First-principles data

2H-MoSe2, Pd_Mo by DD-RSH-CAM → d_NN(Pd–Se) at q = -2 2.40 angstrom, Pd displacement from the ideal lattice site, charge state -2 0.63 angstrom